Fe2NiPd (space group Pmma)
functional: r2SCAN
ΔHf: -0.07 eV atom⁻¹

CuTe (space group R-3m)
functional: r²SCAN+D4
ΔHf: 0.01 eV atom⁻¹
experimental value: CuTe (Pmmn): formation enthalpy = -6 kcal/mol (298 K)

Sc2ZrNi2 (space group C2/m)
functional: r2SCAN
ΔHf: -0.36 eV atom⁻¹

V16Mo16O87Se (space group R3m)
functional: r²SCAN+rVV10
ΔHf: -2.16 eV atom⁻¹

La7Sb6 (space group R3), without spin polarization
functional: r2SCAN
ΔHf: -1.31 eV atom⁻¹

ReIrSi2 (space group P21)
functional: r2SCAN
ΔHf: -0.43 eV atom⁻¹

Cu3HfTa3O11 (space group C2/c)
functional: r²SCAN+U
ΔHf: -2.62 eV atom⁻¹

Cu6BN (space group P-3m1)
functional: r2SCAN
ΔHf: -0.28 eV atom⁻¹

Zr5Bi3 (space group P63/mcm)
functional: r²SCAN+rVV10
ΔHf: -0.43 eV atom⁻¹

Ba3Sc2Cu6In2O5 (space group Pmm2)
functional: PBEsol
ΔHf: -1.64 eV atom⁻¹

FeTiTaO6 (space group Fdd2)
functional: r²SCAN+U
ΔHf: -2.81 eV atom⁻¹

Na2SbOF5 (space group Pmn21)
functional: r²SCAN+rVV10
ΔHf: -2.60 eV atom⁻¹

In2Ti2Ta2N3 (space group R-3m)
functional: r2SCAN
ΔHf: -1.11 eV atom⁻¹

NaAlSi2N4 (space group Pc)
functional: r²SCAN+rVV10
ΔHf: -1.27 eV atom⁻¹

NaBa7Bi3Te3 (space group R3)
functional: r²SCAN+rVV10
ΔHf: -1.50 eV atom⁻¹

Pt3PbGe2 (space group Cmcm)
functional: r2SCAN
ΔHf: -0.41 eV atom⁻¹